First-principles data

Task: estimate the r²SCAN molecular dynamics result for the recoil ejection of SiH3 from the surface of initially bare Si(100), with buckled dimers (p(2×2)), then modified (added H: 13.5 per nm²) (kick along the outward normal to the group SiH3 as a whole, which has 1 Si-Si bond to the surface and whose Si lies 0.90 Å below the highest atom, 1.18 nm² cell at 0 K, one trajectory after a recoil of 3.858 eV).
Answer: maximum substrate atom displacement at the moment of SiH3 escape 1.14 angstrom